Calculated properties

Crystal & Symmetry & System & Theory & Remark & Result \\
\hline
(101) surface of α-cristobalite SiO2 with 4.9 Q³ silanols/nm² & - & band of the Si-O stretch of OH bonded to Si (mixed with the bend of OH bonded to Si; motion of the slab's own bonds; the lower in wavenumber of 2 such; one mode per cell) at the reacting site before the step O-HfCl3* + Me2NNH2 → O-HfCl2(NHNMe2)* + HCl (earlier: HfCl4 binds at O-H and loses Cl as HCl), computational cell 1.6 nm² in area & rev-vdW-DF2 & - & mean bond length ⟨r⟩ of the stretching bonds 1.642 angstrom \\
GeSe2 glass & - & reaction Ge-Se + HF → Ge-F + H-Se of one molecule with one Ge-Se bond, product of attack on Ge with 2 Se ligands, at one bond of length 2.56 Å selected for a low TS, leaving Se attached to 2 Ge at 111° relative to the bond & r2SCAN+rVV10 & a learned potential made the glass & interatomic distance from the attacked Ge center to the leaving-group Se 4.39 angstrom; distance of the molecule's fluorine atom from the attacked germanium atom 1.82 angstrom; F–H distance (F from the molecule, H the transferred atom) 1.92 angstrom; distance of the transferred hydrogen atom from the leaving selenium atom 1.49 angstrom \\
clean MgO(100) & - & one impact of a neutral 25 eV Ar atom, perpendicular impact 0.1 Å from the topmost atom (O), trajectory 0.09 Å from O at the top and 0.10 Å from Mg at −2.1 Å relative to the top, substrate T = 0 K, depth referenced to the highest host atom, negative values above it & r2SCAN molecular dynamics & the total energy wasn't well conserved; one trajectory, not a mean & ΔPE at 59.8 fs 15.68 eV; ΔPE at 81.1 fs 13.57 eV; ΔPE at 98.6 fs 12.42 eV; ΔPE at 116.4 fs 9.59 eV; ΔPE at 131.4 fs 8.97 eV; ΔPE at 146.4 fs 9.28 eV \\
hydroxylated α-Al2O3(0001) slab carrying 15.3 bridging OH groups per square nanometer of surface & - & C atom (in a molecule with no bond to the surface; bonded to 4 C; C-C 1.51 to 1.54 Å) of intact adsorbed 2,2,6,6-tetramethyl-3,5-heptanedione (enol), θ = 0.73 nm⁻² & r2SCAN on r2SCAN+rVV10 geometries & - & C Bader charge (ground state) 0.12 e; Bader charge on C in the core-hole state, including the charge of the hole -1.00 e; extra electrons in the adsorbate's Bader volumes with the core hole relative to the ground state (overestimate of charge transfer) 0.06 \\
c-BN & - & palladium-for-boron substitution, at the chemical-potential limit giving the lowest formation energy, Δμ(Pd) = 0 eV, Δμ(B) = -1.6 eV (elemental references) & r2SCAN with HSE06 band edges & not converged with the cell's size; not checked against measurements & energy of formation for net charge +1 with the electron chemical potential at the VBM 8.77 eV; energy of formation for net charge 0 with the electron chemical potential at the VBM 10.39 eV; energy of formation for net charge -1 with the electron chemical potential at the VBM 13.93 eV; energy of formation for net charge -2 with the electron chemical potential at the VBM 18.66 eV; formation energy with the Fermi level at midgap 10.39 eV \\
the reaction CH2CHCH* → CH2CCH* + H* on Rh(100) & - & - & harmonic transition-state theory on rev-vdW-DF2 & this method missed its lab check on barriers & log10 of the forward rate coefficient in s⁻¹ at 200 °C 11.4; log10 of the forward rate coefficient in s⁻¹ at 300 °C 11.7; log10 of the forward rate coefficient in s⁻¹ at 400 °C 11.9; log10 of the reverse reaction rate per site in s⁻¹ at unit coverages and 300 °C 7.7 \\
Ir & #225 & cleavage through a sheet of Te on Ir sites in the (111) plane, Te coverage 3.91 atoms nm⁻² or 1 per 4 primitive 1×1 cells, no net cell charge, cleavage through a 2.22 Å interlayer gap & r2SCAN+rVV10 on r2SCAN geometries & the same calculation in r2SCAN missed its lab check & segregation energy per Te atom from the bulk to the relaxed fracture surface (negative for an embrittler) -3.36 eV; relative shift of the relaxed separation work from the pure-crystal value -35.7 % \\
non-crystalline In–Ga–Zn oxide with [In]:[Ga]:[Zn] = 5:1:6 & - & Zn atom (bonded to 4 O; 3.65 Å from the defect) at an O vacancy holding one H (charge -1; as H on metal; the missing O was bonded to 2 In and 1 Ga; nearest metals Ga at 1.6 Å, In at 1.7 Å, In at 2.4 Å, Zn at 3.3 Å and Zn at 3.7 Å) & r²SCAN & not checked against measurements; a learned potential made the glass; it may ionize in a larger cell; metals trap two of the electrons, and in HSE06 such forms are almost never as stable as charge +1; without the cell's charged background, about 0.2 eV higher per unit of positive charge; with the core hole its sign may differ & Zn 1s binding energy shift in the initial-state approximation, relative to the Zn mean in the pristine film -0.15 eV; initial-state ΔBE(Zn 1s) vs. the same atom without the defect 0.02 eV \\
beta-Si3N4 & - & boron-for-silicon substitution paired with antisite silicon on the nitrogen sublattice, charge +1, spin 1/2, on the N site with 3 Si at a mean 1.73 Å, about C1 symmetry, nucleus: Si with 3 N at 1.70 to 1.73 Å and 1 Si at 2.21 Å, 2.21 Å from the atom with the most spin & HSE & the isotropic part lacks core polarization & isotropic HFCC of ²⁹Si -26.3 MHz; A_dip(²⁹Si) (A∥ = A_iso + 2A_dip) -3.61 MHz \\
polar orthorhombic ZrO2 (space group Pca2_1) with 12.5% of the cations replaced by Y and 6.25% by W & - & 0 GPa, one Zr26Y4W2O64 quasirandom supercell, lowest of the unconstrained ferroelectric switching paths found, 32 formula units & LDA & not checked against measurements; the path passes a structure below both polar states & switching barrier Eb 18.6 meV per formula unit \\
gaseous Sc(allyl)3 & - & name: tris(allyl)scandium & G0W0@ωB97X-D3(BJ)//ωB97X-D3(BJ) & not checked against measurements & binding energy of occupied level 13, counted from the highest, with levels of like energy grouped 37.5 eV \\
amorphous In-Ga oxide (In:Ga = 1:1) & - & O atom (of those within 4 Å) whose 1s level changes most at an O vacancy holding one H (charge +1) & r2SCAN ΔSCF & not checked against measurements; a learned potential made the glass; without the cell's charged background, about 0.2 eV higher per unit of positive charge; some sites aren't minima in HSE06; some sites include a lasting rearrangement of the glass & mean O 1s core-level binding-energy shift over 24 sites (relative to the O mean in the defect-free film) 0.22 eV; O 1s BE shift vs. the defect-free film's O mean (lowest of 24 sites) -0.56 eV; O 1s core-level binding energy shift relative to the O average in the defect-free film (maximum over 24 sites) 1.30 eV; O 1s BE shift vs. the defect-free film's O mean (average of the 4 sites with 3 Ga as bonded neighbors) 0.57 eV; O 1s core-level binding energy shift relative to the O average in the defect-free film, averaged over the 5 sites bonded to 2 In and 1 Ga 0.17 eV; O 1s core-level binding energy shift relative to the O average in the defect-free film, averaged over the 4 sites bonded to 2 In and 2 Ga 0.23 eV \\
VC & Fm-3m & cleavage on the (110) plane, cut between atomic planes 1.47 Å apart, with V and C outermost on both sides & r²SCAN & not checked against measurements; r2SCAN probably overstates the clean faces' magnetism & critical cleavage stress σc for rigid separation 53.3 GPa; crack opening at the maximum of the traction–separation curve 0.53 angstrom \\
AlH(CH3)Cl adsorbed on the Al-terminated NiAl(100) surface & - & - & rev-vdW-DF2 & - & shortest bond from adsorbate Al to surface Al 2.60 angstrom; shortest adsorbate-to-substrate Cl–Al bond distance 2.34 angstrom; shortest adsorbate-to-substrate H–Al bond distance 1.70 angstrom; Al–C bond distance in the adsorbate 1.96 angstrom; C–H bond distance in the adsorbate 1.10 angstrom; Al–Cl bond distance in the adsorbate 2.41 angstrom \\
indium gallium oxide (amorphous, 1 In per 2 Ga) & - & O atom (bonded to 4 In at 2.13 to 2.38 Å), quenched, defect-free, sample ID 4 & HSE06 on r2SCAN geometries & such values missed their lab check; a learned potential made the glass & oxygen-17 quadrupolar coupling C_Q 3.11 MHz \\
non-crystalline In–Ga–Zn oxide with [In]:[Ga]:[Zn] = 1:1:4 & - & nearest metal to an H on metal at an O vacancy holding one H (charge +1) & LAK ΔSCF on r2SCAN geometries & not checked against measurements; a learned potential made the glass; without the cell's charged background, about 0.2 eV higher per unit of positive charge; some sites include a lasting rearrangement of the glass & Ga 2p ⟨ΔEb⟩ over 8 Ga sites (zero at the mean Ga binding energy of the film without defects) 0.36 eV; Ga 2p BE shift vs. the defect-free film's Ga mean (lowest of 8 Ga sites) 0.05 eV; Ga 2p BE shift vs. the defect-free film's Ga mean (highest of 8 sites occupied by Ga) 0.63 eV; Zn 2p ⟨ΔEb⟩ over 9 Zn sites (zero at the mean Zn binding energy of the film without defects) 0.44 eV; Zn 2p BE shift vs. the defect-free film's Zn mean (lowest of 9 Zn sites) 0.09 eV; Zn 2p BE shift vs. the defect-free film's Zn mean (highest of 9 sites occupied by Zn) 0.95 eV \\
the reaction HCHO* → CH2* + O* on Mo(110) precovered with 2.9 (CH3)3CN per nm² & - & 1.75 nm² cell & RPBE//rev-vdW-DF2 & the clean surface's cell may differ in width & change in apparent activation energy relative to the clean surface, both measured from the gas phase 0.56 eV \\
aqueous Ga-As scission with HF as the etching species (Ga(OH)2(H2O)-AsH2 cluster for GaAs) & - & 1 more explicit water molecule(s), etchant 1 M, mechanism in which the metal first takes up the new group & DLPNO-CCSD(T)/CBS//B3LYP-D4 plus ωB97M-V/SMD solvation & this method missed its lab check; the change with temperature is unreliable; the metal has fewer neighbors than in many solids, so may react far more easily than its film; the metal may hold too few waters; ωB97M-V's barriers on metals are below measured ones & log10 of the Eyring rate constant per bond (s⁻¹) at 80 °C and 1 M etchant 0.6 \\
c-Si & - & substitutional arsenic paired with a silicon interstitial, M_tot = 1 μ_B at q = +2, M_tot = 0 μ_B at q = +1, metastable state at q = +1 & HSE & one charge is never the lowest (negative U); it has rearranged away from the named sites; the pair isn't bound at some charges & ΔQ (+2/+1) 2.62 amu^½ Å; peak atomic displacement for the +2/+1 charge-state pair 0.47 angstrom \\
ScF3(100) at its fivefold site & - & ligand transfer F* + In(CH3)3 → CH3* + InF(CH3)2, which hands CH3 to a top Sc atom (originally bonded to 5 F), 1.62 nm² cell & HSE06-D3(BJ)//r2SCAN+rVV10 & r2SCAN+rVV10 missed its lab check on barriers; no saddle was found; the product has a lower form & activation energy from the adsorbed state 3.43 eV \\
non-crystalline In–Ga–Zn oxide with [In]:[Ga]:[Zn] = 2:3:1 & - & O atom (bonded to 1 In, 1 Ga and 1 Zn; 2.69 Å from the defect) at interstitial H (charge -1; as a hydroxyl; nearest metals Zn at 2.4 Å, In at 2.5 Å, In at 2.5 Å, Ga at 2.7 Å and Ga at 2.7 Å) & r²SCAN & such values missed their lab check; a learned potential made the glass; metals trap two of the electrons, and in HSE06 such forms are almost never as stable as charge +1 & oxygen-17 quadrupolar coupling C_Q 3.40 MHz; EFG asymmetry parameter η 0.73 \\
zinc blende GaAs & #216 & boron-for-gallium substitution paired with hydrogen in an interstitial position, charge 0, spin 1/2, about C3v symmetry, nucleus: Ga with 4 As at 2.45 to 2.46 Å, 10.49 Å from the atom with the most spin, mean of 3 alike & DD-PBE0 on HSE06 geometries & - & net unpaired spin inside the atomic Voronoi polyhedron 0.002 electrons \\
pristine GaN(10-10) & - & etch step *NH2 + *NH → *N + NH3(g) (NH3 forming from NH2 and a neighbouring NH; once the site has reacted with 3 HBr), simulation box with 0.99 nm² in-plane area & r2SCAN+rVV10 & the initial surface may have a lower form & slab valence band maximum (VBM) including surface states, relative to vacuum, before reaction -6.85 eV; LUMO level of the slab before the etch step (E_vac = 0) -4.77 eV \\
clean In0.5Ga0.5As(110) surface & - & etch step *GaBr2 + Br2(g) → *GaBr2-Br + Br (on 1 As), where Br is shared with In (Br2 splitting its Br-Br bond; once the site has reacted with 2 Br2), periodic surface cell, 1.46 nm² in area & ωB97M-V//r2SCAN+rVV10 & not checked against measurements; a barrierless path may exist; a higher saddle may lie on the way; a lower path may exist; the alloy is an ordered stand-in; the reference surface relaxed to a lower form; the saddle covers only a later part of the step & activation barrier relative to the initial state 0.64 eV; transition-state energy relative to the separated reactants -2.26 eV \\
aqueous conversion of [Pb(C2H4NO2)(OH)(H2O)] (distorted seesaw, singlet, ligand bound by 1 amine N and 1 carboxyl O) to [Pb(C2H4NO2)(OH)(H2O)2] (seesaw, singlet, ligand bound by 1 carboxyl O) & - & balanced by liquid water; ligand, in any protonation state: glycinate & LC-ωPBE-D3(BJ)/SMD//B3LYP-D4 with no outer waters & not checked against measurements & Gibbs energy change under standard-state conditions at 25 °C 37.5 kJ/mol \\
indium zinc oxide (amorphous, 2 In per 1 Zn) & - & O atom (bonded to 3 In and 1 Zn; 3.46 Å from the defect) at interstitial H (charge +1; as a hydroxyl; nearest metals Zn at 2.3 Å, In at 2.6 Å, In at 2.7 Å, In at 2.7 Å and In at 2.8 Å) & r²SCAN & not checked against measurements; a learned potential made the glass; the structure isn't a minimum in HSE06; without the cell's charged background, about 0.2 eV higher per unit of positive charge; with the core hole its sign may differ & O 1s binding energy shift in the initial-state approximation, relative to the O mean in the pristine film -0.10 eV; initial-state ΔBE(O 1s) vs. the same atom without the defect 0.17 eV \\
Al(CH3)3 adsorbed on Al-terminated RuAl(100) precovered with 2.5 Me-amd per nm² & - & 1.61 nm² cell, Me-amd: N,N'-dimethylacetamidinate & optB88-vdW//rev-vdW-DF2 & the same calculation in rev-vdW-DF2 missed its lab check on clean surfaces; the clean surface's cell may differ in width & adsorption energy relative to that on the clean surface (positive = destabilized) 0.39 eV \\
initially bare Al(110), then modified (added F: 6.7 per nm²) & - & recoil ejection of F from the surface, kick along the outward normal to the F atom, which has 1 F-Al bond to the surface and is outermost, 0.90 nm² cell at 0 K & r2SCAN molecular dynamics & this method missed its lab check on differences between elements' cohesive energies & min. recoil energy required for ejection 8.10 eV; threshold recoil energy normalized to the frozen-atom removal energy 1.12 \\
TiSi2 & #63 & free-standing 0.45 nm diameter [100] nanowire, 4 atoms/cell, cell formula TiSi3 & r²SCAN & partly reconstructed from the ideal cut; magnetic here, unlike the bulk, perhaps spuriously & highest atom-resolved magnetic moment 1.46 μB; algebraically smallest magnetic moment on any atom (largest moment defined as positive) -0.05 μB; signed sum of atomic magnetic moments in the 4-atom cell 1.41 μB \\
gaseous Ir(EtCp)(C2H4) & - & name: (ethylcyclopentadienyl)(ethylene)iridium & G0W0@ωB97X-D3(BJ)//ωB97X-D3(BJ) & not checked against measurements & binding energy of occupied level 1, counted from the highest, with levels of like energy grouped 7.0 eV; binding energy of occupied level 2, counted from the highest, with levels of like energy grouped 7.6 eV; binding energy of occupied level 3, counted from the highest, with levels of like energy grouped 8.2 eV; binding energy of occupied level 4, counted from the highest, with levels of like energy grouped 9.6 eV; binding energy of occupied level 5, counted from the highest, with levels of like energy grouped 10.4 eV; binding energy of occupied level 6, counted from the highest, with levels of like energy grouped 12.1 eV \\
hydroxylated monoclinic HfO2(-111), with 2.3 terminal OH and 2.3 bridging OH per nm² & - & reaction O-H* + Mn(EtCp)2 → O-Mn(EtCp)* + EtCpH (first ligand exchange), 1.31 nm² cell & ωB97M-V//r2SCAN+rVV10 & r2SCAN+rVV10 missed its lab check on barriers; a lower path may exist; crowded by its periodic images & activation energy from the adsorbed state 0.82 eV; reverse barrier from the adsorbed products 0.70 eV \\
4H-SiC & P63mc & F on C's site next to Mg on Si's site, 4H polytype, charge -1, on the C site with 4 Si at 1.89 Å and the Si site with 4 C at 1.89 to 1.90 Å, atom: C with 3 Si at 1.81 to 1.82 Å and 1 Mg at 2.06 Å, 2.1 Å from the defect & PBEsol ΔSCF on r2SCAN geometries & such values missed their lab check & C 1s core-level shift relative to the same site in the perfect crystal -1.54 eV; C 1s core-level shift with respect to the site-averaged pristine bulk value -1.52 eV \\